Q: What does DFT (LDA) give for a S atom occupying a Se lattice site (S_Se) in Sc4BiTe2Se (P2/m) (1 in 4)?
A: The near-Fermi-level density of states (DOS, window half-width ≈ 0.4 eV) is 0.532 states/eV per atom.

Q: What does DFT (r2SCAN) give for neutral antisite Fe on the Ga sublattice (Fe_Ga) in Fe3Ga (Pm-3n) (32-atom cell, Ga-rich)?
A: The formation energy E_f is 0.57 eV.

Q: What does PBEsol+DMFT give for Cs5Nb2S4Br9 (Immm)?
A: The maximum long-time d-shell magnetic moment in the paramagnetic phase is 0.000 μ_B and the instantaneous d-shell moment (maximum over sites) is 1.593 μ_B.

Q: What does rev-vdW-DF2 give for the (110) surface of Mg4YPt5 (P4/mmm) (9.4 Å film)?
A: The calculated band gap is 0.00 eV.

Q: What does DFT (r2SCAN) give for ScAgAl (P-62c)?
A: The mean atomic volume is 18.6 A^3/atom.

Task: estimate the MACE-MPA-0 (machine-learned potential) result for a neutral C vacancy (next to 6 Ti) in Ti7TaC4 (R3m) (24-atom cell, from the pure elements).
Answer: formation energy E_f 2.63 eV

Q: What does HISS give for the (100) surface plane of Nb8Co (I4/mmm) (19.2 Å film) (remark: doubtful: the cells may be in different spin or electronic states, so their differences needn't come from the stated change)?
A: The work function is 3.63 eV.

Q: What does MS0 give for Sc6PtSeS (P-6)?
A: The E_f is -1.02 eV/atom.

Task: estimate the hybrid DFT (HSE06) result for a (11-20) film of TaNi2P2 (about 15 Å thick (on the ordered crystal's own axes), with Ru for the outermost Ni).
Answer: near-Fermi-level density of states (DOS, window half-width ≈ 0.2 eV) 0.316 states/eV per atom

Q: What does hybrid DFT (HSE06) give for a thin (001)-oriented layer of Ba2CoN2 (about 13 Å thick (on the ordered crystal's own axes), with O for the outermost N) (remark: doubtful)?
A: The electron affinity is 0.77 eV.

Task: estimate the r2SCAN+rVV10 result for the (010) surface plane of CoNi2Te2 (Ibam) (15.5 Å film).
Answer: calculated band gap 0.00 eV

Task: estimate the DFT (PBEsol) result for S substituting for Se in ScSe (P-6m2) (1 in 18).
Answer: near-Fermi-level density of states (DOS, window half-width ≈ 0.4 eV) 0.993 states/eV per atom

Q: What does hybrid DFT (HSE06) give for CsUAgSe3 (Cmcm) (remark: doubtful)?
A: The calculated band gap is 1.93 eV.

Task: estimate the DFT (PBEsol) result for UFe2B6 (Immm).
Answer: near-Fermi-level density of states (DOS, window half-width ≈ 0.4 eV) 0.753 states/eV per atom, degree of spin polarisation around E_F 18.01 % and maximum atom-resolved spin moment 0.729 μ_B

Q: What does r2SCAN+SOC give for the (001) surface plane of Pd2Au2AgCu2 (C2/m) (5.9 Å film)?
A: The calculated band gap is 0.00 eV.

Task: estimate the DFT (LDA) result for the (100) surface plane of CaAlSiN3 (P2_1) (4.9 Å film) (remark: doubtful: it includes the strain energy of another functional's geometry).
Answer: specific surface energy 1.68 J/m²

Q: What does PET-OMat-S (machine-learned potential) give for the (0001) surface of AsTe2 (P-3m1) (10.9 Å film)?
A: The specific surface energy is 0.19 J/m².

Q: What does r2SCAN+SOC give for the (100) surface of CaScTiPt2 (I-4m2) (8.7 Å film)?
A: The near-Fermi-level density of states (DOS, window half-width ≈ 0.2 eV) is 1.041 states/eV per atom.

Q: What does optB86b-vdW give for a Se atom occupying a N lattice site (Se_N) in TiZrCN (R3m) (1 in 7) (remark: doubtful: it includes the strain energy of another functional's geometry)?
A: The energy of substitution is 3.65 eV.

Task: estimate the r2SCAN+SOC result for the (100) surface plane of LaCu2P2 (I4/mmm) (3.9 Å film) (remark: doubtful).
Answer: work function 3.71 eV

Task: estimate the DFT (r2SCAN) result for an In atom occupying a Pd lattice site (In_Pd) in Y4Pd2Ag (R-3m) (1 in 8).
Answer: near-Fermi-level density of states (DOS, window half-width ≈ 0.4 eV) 0.723 states/eV per atom

Task: estimate the HISS result for the (100) surface plane of BaCuCoF6 (C2) (11.2 Å film).
Answer: maximum atom-resolved spin moment 2.692 μ_B

Task: estimate the MACE-MPA-0 (machine-learned potential) result for LiYbPb (P-6m2).
Answer: E_f -0.48 eV/atom

Task: estimate the TM result for Sr2Ca6Ir (Fm-3m).
Answer: near-Fermi-level density of states (DOS, window half-width ≈ 0.4 eV) 0.928 states/eV per atom

Task: estimate the DFT (r2SCAN) result for a neutral Pt-on-Ni antisite (site 2 of 2) in PtNi2Ga (I-4m2) (32-atom cell, from the pure elements).
Answer: formation energy E_f 0.23 eV

Q: What does DD-r2SCANH give for aluminate sodalite Cd4Al6O12Te?
A: The calculated max. energy gap near E_F is 5.255 eV and the calculated HOMO-LUMO gap is 5.255 eV.

Task: estimate the DFT (PBEsol) result for tetragonal CaTiO3 (I4/mcm).
Answer: E_f -3.27 eV/atom
Experimentally, CaTiO3 (perovskite, orthorhombic, Pnma) has a formation enthalpy of -1661 kJ/mol (298 K).

Task: estimate the BLYP result for the (100) surface of HfTi2C (Cmmm) (6.9 Å film).
Answer: work function 3.17 eV

Q: What does DFT (r2SCAN) give for the (11-20) surface plane of MgHg3ZnTe5 (R3m) (9.1 Å film)?
A: The electron affinity is 3.96 eV.

Q: What does SevenNet-0 (machine-learned potential) give for MnPtCuAl (F-43m) (remark: without LO-TO splitting)?
A: The top zone-centre optical mode is 226 cm-1.

Task: estimate the MS-B86bl result for Te substituting for Hg in Cu2HgSiS4 (Pmn21) (1 in 4).
Answer: cell spin magnetic moment 2 μ_B and maximum atom-resolved spin moment 0.484 μ_B

Task: estimate the hybrid DFT (HSE06) result for a neutral As-on-In antisite (site 3 of 4) in In4Al2P3As3 (Pmm2) (24-atom cell, from the pure elements) (remark: doubtful: it includes the strain energy of another functional's geometry).
Answer: formation energy E_f 2.14 eV